ZrSi2O6 (C222) was studied in r2SCAN, where its electron effective mass m* equals 0.60 m_e. Li₆S₂HI (C2, No. 5) (+1.5% (001) biaxial strain) was studied in PBEsol+D3, where its electron effective mass m* equals 0.43 m_e. AgMg₂GaSe₄ (Pmn2₁, No. 31) (+3.6% (010) biaxial strain) was studied in r2SCAN, where its electron effective mass m* equals 0.17 m_e. Within rSCAN, ZnSiO₃ (R32, No. 155) is found to have an electron effective mass m* of 0.32 m_e. Within PBEsol, alpha-MgSO₄ (-1.5% biaxial (001) strain at constant perpendicular cell length) is found to have an electron effective mass m* of 0.50 m_e. NaAlTe₂ (I4/mcm, No. 140) (-1.5% biaxial (001) strain at constant perpendicular cell length) was studied in GLLB-SC, where its electron effective mass m* equals 0.31 m_e. Within PBE, ordered K₀.₅Li₀.₅TaO₃ (R3, No. 146) is found to have an electron effective mass m* of 0.97 m_e. AlTaO₄ (Pbcn, No. 60) (uniaxially strained by +1% along [010]) was studied in PBE, where its electron effective mass m* equals 0.88 m_e.